Computed values

Task: estimate the r²SCAN result for monoclinic lanthanum indium germanide La₄InGe (P2₁/m, #11).
Answer: ρλ along the worst axis 55.6 ×10⁻¹⁶ Ω m² and spin polarisation of the current 7 %

Task: estimate the r²SCAN+rVV10 result for tetragonal cesium gold sulfide CsAuS₂ (P4/mbm, #127).
Answer: computed lowest direct bandgap including spin-orbit interaction 1.68 eV

Task: estimate the r²SCAN+rVV10 result for monoclinic Ba₆AsP₂N (P2₁/c, #14).
Answer: C46 1.6 GPa

Q: What does r²SCAN give for orthorhombic CuZn₂Ga intermetallic (Pmmn, #59)?
A: The Re(ε) at 633 nm is -15 and the imaginary part of the relative permittivity at 633 nm is 37.

Task: estimate the r²SCAN result for tetragonal lanthanum palladium platinum germanide La₂Pd₄PtGe₃ (P4̄m2, #115).
Answer: N(EF) with SOC 0.56 per eV per atom

Task: estimate the r²SCAN+rVV10 result for hexagonal Nb₂Se₃S (P6̄m2, #187).
Answer: ρλ along the worst axis 135 ×10⁻¹⁶ Ω m² and spin polarisation of the current 33 %

Q: What does r²SCAN+U give for trigonal barium manganese plutonium oxide Ba₃Mn₂PuO₉ (P3̄m1, #164)?
A: The N(EF) with SOC is 0.50 per eV per atom.

Q: What does r²SCAN+rVV10 give for monoclinic strontium gold nitride Sr₅Au₂N₂ (C2/m, #12)?
A: The N_4d(EF) of Sr in states/(eV·Sr atom) is 0.23, the N_5d(EF) of Au in states/(eV·Au atom) is 0.020 and the N_2p(EF) of N in states/(eV·N atom) is 0.29.